Calculated properties

* RhSeF (space group No. 12), at 300 K: r2SCAN+rVV10 frequency below which heat is carried (50%) 72 cm-1, frequency below which heat is carried (90%) 143 cm-1
* ordered SrSe0.2S0.8 (space group No. 12), at 300 K: r2SCAN+rVV10 frequency below which heat is carried (50%) 58 cm-1, frequency below which heat is carried (90%) 125 cm-1
* Bi2NiZrO6 (space group No. 14), at 300 K: r2SCAN+U frequency below which heat is carried (50%) 53 cm-1, frequency below which heat is carried (90%) 231 cm-1
* NiTeO4 (space group No. 74), at 600 K: r2SCAN+U frequency below which heat is carried (50%) 68 cm-1, frequency below which heat is carried (90%) 161 cm-1
* LuY3O6 (space group No. 5), at 300 K: r2SCAN frequency below which heat is carried (50%) 54 cm-1, frequency below which heat is carried (90%) 96 cm-1
* TiSe3 (space group No. 11), at 600 K: r2SCAN+rVV10 frequency below which heat is carried (50%) 51 cm-1, frequency below which heat is carried (90%) 112 cm-1
* Cu2AuF8 (space group No. 2), at 300 K: r2SCAN+rVV10 frequency below which heat is carried (50%) 44 cm-1, frequency below which heat is carried (90%) 152 cm-1
* marcasite-type NiSe2 (space group No. 58), at 300 K: r2SCAN frequency below which heat is carried (50%) 84 cm-1, frequency below which heat is carried (90%) 143 cm-1
* L10 MnIr (space group P4/mmm), at 300 K: r2SCAN frequency below which heat is carried (50%) 82 cm-1, frequency below which heat is carried (90%) 154 cm-1
* K2Co(H2P2O7)2·2H2O (space group No. 2), at 300 K: r2SCAN+U frequency below which heat is carried (50%) 43 cm-1, frequency below which heat is carried (90%) 219 cm-1
* BaSn2O3 (space group No. 63), at 300 K: r2SCAN frequency below which heat is carried (50%) 46 cm-1, frequency below which heat is carried (90%) 412 cm-1
* jadeite (NaAlSi2O6) (space group C2/c), at 300 K: r2SCAN frequency below which heat is carried (50%) 96 cm-1, frequency below which heat is carried (90%) 332 cm-1